{"formula": "AlHSe", "sg": "P42/mmc", "case": "temperature: 300, grain: 20", "xc": "Boltzmann equation in the hybrid HSE06", "mean phonon thermal conductivity at 300 K from Boltzmann transport with the HSE06 hybrid functional [W/(m K)]": 20.90, "LTC in the most thermally resistive direction at 300 K from the phonon Boltzmann equation at the HSE06 level [W/(m K)]": 12.90, "κL,max/κL,min at 300 K (HSE06, BTE)": 1.93, "average phonon broadening relative to mode frequency at 300 K from the BTE with the HSE06 hybrid functional [%]": 0.77, "ratio of coherences' conductivity κC to total lattice thermal conductivity at 300 K (Boltzmann equation, HSE06) [%]": 0.88, "orientation-averaged phonon thermal conductivity at 300 K for a crystallite size of 20 nm, calculated with the HSE06 hybrid functional [W/(m K)]": 6.9}
{"formula": "MgZr(BO3)2", "sg": "R-3", "case": "temperature: 300", "xc": "Boltzmann equation in r²SCAN", "lattice thermal conductivity (κxx + κyy + κzz)/3 at 300 K (r2SCAN, BTE) [W/(m K)]": 9.16, "minimum principal component of κph(300 K) from the BTE at the r²SCAN level [W/(m K)]": 7.76, "lattice thermal conductivity anisotropy ratio κ_max/κ_min at 300 K (BTE, r2SCAN)": 1.27, "mean ratio of phonon line width to phonon frequency at 300 K (DFT-BTE, r2SCAN) [%]": 1.23, "relative coherence contribution to the lattice thermal conductivity at 300 K (BTE, r2SCAN) [%]": 3.18}
{"formula": "MgSnP2", "sg": "P-4m2", "xc": "r²SCAN+rVV10", "formation enthalpy [eV/atom]": -0.39}
{"formula": "Ti6Ru6AsP5", "sg": "P-62m", "xc": "r²SCAN+rVV10", "K0 [GPa]": 235}
{"formula": "CuPtSbS3", "sg": "P212121", "xc": "r²SCAN+rVV10", "crystal density [g/cm^3]": 6.82, "cohesive energy [eV/atom]": 4.14}
{"formula": "TaB (tantalum monoboride)", "sg": "I41/amd", "xc": "r2SCAN", "shear modulus of elasticity [GPa]": 216, "elastic modulus [GPa]": 524}
{"formula": "Al2SnSe (211)", "sg": "I-42d", "xc": "r2SCAN", "γ_surf [J/m²]": 0.60}
{"formula": "ZnBr2", "sg": "Ibam", "case": "(010) surface", "xc": "r²SCAN+rVV10", "ionization potential (IP) [eV]": 7.36}
{"formula": "GePN3", "sg": "Cc", "xc": "r2SCAN", "crystal density [g/cm^3]": 4.03, "formation energy ΔEcp relative to the most competing phases [meV/atom]": 28, "cohesive energy [eV/atom]": 4.60}
{"formula": "Sc2TaReC4", "sg": "P63/mmc", "xc": "r2SCAN", "net spin moment [μ_B/atom]": 0.00}
{"formula": "ZnBeO2", "sg": "I-42d", "case": "temperature: 300", "xc": "Boltzmann equation in r²SCAN", "orientationally averaged κ_lat at 300 K from r2SCAN [W/(m K)]": 26.6, "minimum principal component of κph(300 K) from the BTE at the r²SCAN level [W/(m K)]": 23.45, "lattice thermal conductivity anisotropy ratio κ_max/κ_min at 300 K (BTE, r2SCAN)": 1.20, "mean ratio of phonon line width to phonon frequency at 300 K (DFT-BTE, r2SCAN) [%]": 0.89, "relative coherence contribution to the lattice thermal conductivity at 300 K (BTE, r2SCAN) [%]": 1.14}
{"formula": "ZnSnN2 (zinc tin nitride)", "sg": "P3m1", "case": "(10-12) surface", "xc": "r2SCAN", "γ_surf [J/m²]": 1.46}
{"formula": "LaCuAs2", "sg": "P4/nmm", "xc": "r2SCAN", "net spin moment [μ_B/atom]": 0.00}
{"formula": "InSn3", "sg": "Pm-3m", "xc": "r²SCAN+rVV10", "net spin moment [μ_B/atom]": 0.00}
{"formula": "LiAgSb", "sg": "F-43m", "xc": "r2SCAN", "volume [Å^3/atom]": 21.6}
{"formula": "Au3Sn2", "sg": "R-3m", "xc": "r²SCAN+rVV10, from the Fermi surface", "average Drude plasma frequency [eV]": 8.20}
{"formula": "Ca12Al8Sb15As", "sg": "Pm", "case": "gap: HSE06", "xc": "Meep, on r²SCAN with the gap of HSE06", "mask-induced best-focus difference between two pitches [nm]": 12.9, "dense-line contrast of the mask [%]": 92.9}
{"formula": "YCu3Sc2S6", "sg": "P2/m", "xc": "r2SCAN", "formation enthalpy [eV/atom]": -1.52}
{"formula": "K3Tc4O12", "sg": "P4/mmm", "xc": "r²SCAN+rVV10", "K0 [GPa]": 219}
{"formula": "RhSiSe", "sg": "P21/c", "xc": "DD-r²SCANH with spin-orbit coupling", "theoretical band-gap energy [eV]": 0.98}
{"formula": "GaCrF6", "sg": "R-3", "xc": "r²SCAN+U", "volume [Å^3/atom]": 11.6}
{"formula": "Ge7Se", "sg": "P2/m", "case": "temperature: 300", "xc": "r2SCAN", "remark": "without scattering by electrons", "maximum directional lattice thermal conductivity at 300 K from the Boltzmann transport equation with r2SCAN [W/(m K)]": 18.07, "average lattice thermal conductivity κL at 300 K without isotope scattering (Boltzmann transport equation, r2SCAN) [W/(m K)]": 12.01, "lattice thermal conductivity along the a axis at 300 K from the Boltzmann transport equation with r2SCAN [W/(m K)]": 10.19, "lattice thermal conductivity along the b axis at 300 K (BTE, r2SCAN) [W/(m K)]": 18.07, "lattice thermal conductivity along the c axis at 300 K (BTE, r2SCAN) [W/(m K)]": 4.74}
{"formula": "Ti2CuZn", "sg": "Fm-3m", "xc": "r2SCAN", "formation enthalpy [eV/atom]": -0.14}
{"formula": "Mg2SnO4", "sg": "Cmmm", "xc": "r2SCAN", "shear modulus of elasticity [GPa]": 74, "elastic modulus [GPa]": 182}